thallium lanthanum telluride TlLaTe4 (P4/nbm) by the study of doping limits (r2SCAN+rVV10, against HSE06's band edges) => n-type doping limit below the conduction-band bottom 0.49 eV
Cd4OS3 (Pmn21) by r²SCAN => density 5.14 g/cm³, energy above competing phases 37 meV/atom, cohesive energy 2.87 eV/atom
Mn2Co3Si (Cmmm) by r²SCAN => net moment 1.52 μB per atom
intermetallic Mg5Ag4 (P6_3/mcm) by r²SCAN => bulk modulus 64 GPa